We ran r²SCAN on an O atom (bonded to 1 In, 1 Ga and 1 Zn; 2.61 Å from the defect) at interstitial H (charge -1; as H on metal; nearest metals Ga at 1.7 Å, Zn at 1.8 Å, Zn at 2.6 Å, In at 3.0 Å and Ga at 3.1 Å) in amorphous InGaZnO4 (cooled at 270 K/ps) (remark: not checked against measurements; a learned potential made the glass; usually not the lowest form at this charge; without the cell's charged background, about 0.2 eV higher per unit of positive charge; with the core hole its sign may differ) and found that its initial-state O 1s core-level binding energy shift relative to the O average in the defect-free film is -0.40 eV and its O 1s binding energy shift without final-state effects, relative to the same atom in the absence of the defect is -0.14 eV.